DFT results

Crystal & Symmetry & System & Theory & Remark & Theoretical Eg [eV] \\
\hline
Mo3Al8 & C2/m & - & r2SCAN+SOC & - & 0.00 \\
(110) intermetallic Nb2Rh3Zn surface & P4/mmm, #123 & slab thickness = 8.1 Å & HISS & - & 0.00 \\
(110) Heusler ZrCu2In surface & - & slab thickness = 6.7 Å & DFT-PBEsol & - & 0.00 \\
strontium lead telluride (SrPb2Te3) & P-3m1, #164 & (10-10) surface plane, slab thickness = 11.9 Å & HISS & - & 1.45 \\
(100) intermetallic Pd4Au2Cu5 surface & C2/m, #12 & slab thickness = 12.8 Å & DFT-HSE06 & - & 0.00 \\
Y2O2BrI & P4mm, #99 & isolated sheet, 1-layer & HSE06+D3 & - & 4.53 \\
(100) CaMnOS surface & Cmc2_1, #36 & slab thickness = 3.7 Å & HISS & not the ground state; doubtful: the cells may differ in a second way, such as a distortion that only some of them made, so their differences needn't come from the stated change & 3.25 \\
Ta2MoCrN4 & P-6m2 & (11-20) surface, 4.2 Å film & HSE12s & - & 0.00 \\
Ga3PAs2 & C2221 & (110) surface, 10.6 Å film & HISS+SOC & - & 1.74 \\
Sn2Sb2STe4 & C2/m, #12 & - & DFT-HSE06 & - & 0.24 \\
(010) Pb3TeO4I2 surface & Amm2, #38 & slab thickness = 8.6 Å & HISS+SOC & - & 2.08 \\
intermetallic W2RuNi & - & (100) surface slab, ~8 Å thick ({110} of the parent tetragonal lattice), outermost Ni replaced by Rh & DFT-PBEsol & - & 0.00 \\